Simulation summary

r2SCAN run on Cu2Ga4S6IBr [P1], at 4.5 gigapascals finished: calculated smallest valence-to-conduction band gap at the same k-point = 1.444 eV
HSE06+D3 run on C8H4N2O2 [P21/c] finished: calculated smallest valence-to-conduction band gap at the same k-point = 4.162 eV, hole effective mass (harmonic mean over directions) = 2.669 m₀
BLYP run on Ag2ZnSiSeTe3 [Cm] finished: calculated smallest valence-to-conduction band gap at the same k-point = 0.189 eV
evGW0@r2SCAN run on AlIn2Se3 [P1], uniaxially strained by +3.6% along [010] finished: calculated smallest valence-to-conduction band gap at the same k-point = 1.858 eV
SCAN0 run on C2H6Cd [P21/c], at 6 gigapascals finished: calculated smallest valence-to-conduction band gap at the same k-point = 5.922 eV
HSE06 run on Ba2ScBiSn2O9 [Cmmm] finished: calculated smallest valence-to-conduction band gap at the same k-point = 3.701 eV, median energy of optical transitions = 8.315 eV
evGW0@r2SCAN run on Ga2TeS [R3m], -1% uniaxial strain along [1-100] finished: calculated smallest valence-to-conduction band gap at the same k-point = 1.774 eV
HSE06 run on LiLuH4 [I41/a] finished: calculated smallest valence-to-conduction band gap at the same k-point = 3.996 eV, hole effective mass (harmonic mean over directions) = 0.807 m₀, median energy of optical transitions = 7.779 eV
PBEsol run on SiC [P3m1], -1% (11-20) biaxial strain finished: calculated smallest valence-to-conduction band gap at the same k-point = 2.724 eV [experiment: unstrained SiC (cubic, F-43m): smallest direct gap = 6.0 eV (300 K)]
TASK run on Mg2Zn3S2Se3 [Imm2] finished: calculated smallest valence-to-conduction band gap at the same k-point = 3.743 eV
r2SCANh run on Cu2CrSe4 [I-42m], +1% uniaxial strain along [001] finished: calculated smallest valence-to-conduction band gap at the same k-point = 0.986 eV
HSE06 run on CuZnAs [P63mc], -3% (11-20) biaxial strain (remark: doubtful) finished: calculated smallest valence-to-conduction band gap at the same k-point = 0.431 eV
HSE06 run on Al2In6P2Sb5As [Cm] finished: calculated smallest valence-to-conduction band gap at the same k-point = 0.649 eV
HSE06 run on Ag2ZnGa2S5 [Cm], -1.5% biaxial strain in the (001) plane, other dimensions held finished: calculated smallest valence-to-conduction band gap at the same k-point = 1.810 eV
PBEsol0 run on C16H4Cl4N4 [P-1], +1% (010) biaxial strain finished: calculated smallest valence-to-conduction band gap at the same k-point = 2.964 eV
LDA run on Cu2In2Te3S [C2], uniaxial ε_[001] = +2.4%, ε⊥ = 0 (remark: doubtful: the gap is so narrow that the bands may be crossed or inverted) finished: calculated smallest valence-to-conduction band gap at the same k-point = 0.058 eV